Calculated properties

Task: estimate the DFT (r2SCAN) result for CdAl₂SeS₃ (space group P1, no. 1).
Answer: valence-band hole effective mass at an angle of 17° to c 1.3 m₀, effective mass of holes at an angle of 17° to [1−10] 3.2 m₀ and effective mass of holes at an angle of 11° to [111] 4.4 m₀

Q: What does r2SCAN+U give for Cs₂CoNpO₆ (space group I4/mmm, no. 139)?
A: The effective mass of holes in the a–b plane is 1.4 m₀.

Q: What does DFT (r2SCAN) give for Na₂MgSn (space group P6₃/mmc, no. 194)?
A: The effective mass of holes in the a–b plane is 0.35 m₀ and the hole effective mass along the c axis is 14 m₀.

Task: estimate the DFT (r2SCAN) result for chalcopyrite ZnSnP2 (space group I-42d).
Answer: effective mass of holes in the a–b plane 0.41 m₀ and hole effective mass along the c axis 0.42 m₀

Task: estimate the DFT (r2SCAN) result for GaSnF4 (space group C2/m).
Answer: hole effective mass along [010] 1.6 m₀ and hole eff. mass (23° from ab-plane normal) 6.6 m₀

Task: estimate the DFT (r2SCAN) result for KNpTiO₅ (space group C2/c, no. 15).
Answer: hole effective mass at 10° from the normal to the bc plane 3.5 m₀, hole effective mass along [010] 9.7 m₀ and valence-band hole effective mass at an angle of 10° to c 12 m₀

Q: What does r2SCAN+rVV10 give for K2PbZrTe4 (space group P2/m)?
A: The hole effective mass m_h* at 4° from [100] is 0.26 m₀, the hole effective mass along [010] is 0.41 m₀ and the hole eff. mass (4° from ab-plane normal) is 2.3 m₀.

Task: estimate the DFT (r2SCAN) result for KTlReF6 (space group P-31c).
Answer: effective mass of holes in the a–b plane 5.7 m₀ and hole effective mass along the c axis 5.5 m₀

Task: estimate the r2SCAN+rVV10 result for Rb₃Na₃CdBr₈ (space group R-3m, no. 166).
Answer: effective mass of holes in the a–b plane 3.3 m₀ and hole effective mass along the c axis 13 m₀

Q: What does r2SCAN+U give for FeAsO₄ (space group P-1, no. 2)?
A: The valence-band hole effective mass at an angle of 3° to c is 4.2 m₀, the hole effective mass at 17° from the normal to the bc plane is 10 m₀ and the effective mass of holes at an angle of 20° to [110] is 19 m₀.

Q: What does r2SCAN+U give for Na₉Co₂O₇ (space group Pca2₁, no. 29)?
A: The a-axis hole effective mass is 19 m₀.

Task: estimate the r2SCAN+U+rVV10 result for CrTa₂F₁₂ (space group P-1, no. 2).
Answer: hole effective mass m_h* at 2° from [100] 27 m₀

Task: estimate the r2SCAN+rVV10 result for CsIBr2 (space group R-3m).
Answer: effective mass of holes in the a–b plane 6.5 m₀ and hole effective mass along the c axis 1.3 m₀

Q: What does DFT (r2SCAN) give for RbOH·H₂O (space group P2₁/c, no. 14)?
A: The valence-band hole effective mass at an angle of 2° to c is 4.8 m₀, the hole effective mass along [010] is 7.2 m₀ and the hole effective mass at 2° from the normal to the bc plane is 36 m₀.

Task: estimate the DFT (r2SCAN) result for Sr₂PdO₄ (space group Pbam, no. 55).
Answer: hole effective mass along [010] 1.5 m₀, hole effective mass along the c axis 2.3 m₀ and a-axis hole effective mass 3.0 m₀

Q: What does r2SCAN+U+rVV10 give for RbKMnCl₆ (space group P312, no. 149)?
A: The effective mass of holes in the a–b plane is 46 m₀ and the hole effective mass along the c axis is 14 m₀.